[r2SCAN+rVV10] Fe8Se18Sn [P2_1, #4]: magnetic moment = 0.0 μ_B/atom
[r2SCAN+rVV10] AlCdZn14 [P-6m2, #187]: magnetic moment = 0.0 μ_B/atom
[r2SCAN+rVV10] KO4PdV [C2/m, #12]: magnetic moment = 0.0 μ_B/atom
[r2SCAN] BiO12Ta3Zn2 [P-42_1m, #113]: magnetic moment = 0.0 μ_B/atom
[r2SCAN] GePPd2 [Pmc2_1, #26]: magnetic moment = 0.0 μ_B/atom
[r2SCAN] Be2Ni3 [P4/mmm, #123] (remark: the magnetic order is undecided): magnetic moment = 0.0 μ_B/atom
[r2SCAN+rVV10] CoLiMgO3 [C2/m, #12]: magnetic moment = 0.0 μ_B/atom
[r2SCAN] Co7Ge2 [Cmcm, #63]: magnetic moment = 1.2 μ_B/atom
[r2SCAN+rVV10] CsCl-type OsSi: magnetic moment = 0.0 μ_B/atom
[r2SCAN] Na2Li9MgV11SiO36 [P1]: magnetic moment = 0.0 μ_B/atom
[HSE06+D3] Mo2S12Se2W [P312, #149]: magnetic moment = 0.0 μ_B/atom
[r2SCAN+rVV10] Cl4Rb2Te [I4/mmm, #139]: magnetic moment = 0.0 μ_B/atom